First-principles data

Task: estimate the GGA-PBEsol result for an ordered In0.2Al0.8As0.6Sb0.4(100) slab [C2, monoclinic] (4.7 Å film).
Answer: electron affinity χ 4.7 eV

Task: estimate the r2SCAN+rVV10 result for a BaMnP2S8(10-10) slab [P-3, trigonal] (10.0 Å film).
Answer: electron affinity χ 5.3 eV